DFT results

Task: estimate the r²SCAN+rVV10 result for NO3Br [P2_12_12_1].
Answer: computed bandgap energy 2.78 eV

Q: What does DFT (r2SCAN) give for Mn5K2O10 [C2/m]?
A: The enthalpy of formation is -2.08 eV per atom.

Q: What does DFT (r2SCAN) give for ScLiRb2F6 [Fm-3m]?
A: The V/N is 14.3 Å^3/atom.

Q: What does r²SCAN+rVV10 give for Rb2AgBSe4 [P-1]?
A: The V/N is 29.9 Å^3/atom.